{"compound": "inward N diffusion at Ir(100)", "system": "N coverage 1.7 atoms/nm², from the most stable surface site to the most stable subsurface site up to 2.15 Å deep", "method": "RPBE + harmonic transition-state theory on rescaled rev-vdW-DF2 geometries and vibrations", "remark": "the real surface reconstructs, unlike this one; rough, as the saddle is mainly a motion of other atoms", "log₁₀ k (T = 200 °C, k in s⁻¹)": -13.3, "log₁₀ k (T = 300 °C, k in s⁻¹)": -8.8, "log₁₀ k (T = 400 °C, k in s⁻¹)": -5.6}